| formula | symmetry | method | remark | bulk modulus B [GPa] |
|---|---|---|---|---|
| CaAg6Sn2 | P4/mmm, no. 123 | SevenNet-l3i5 (machine-learned potential) | doubtful: it relaxed to a cell whose proportions differ from the given one's by over 8% | 59 |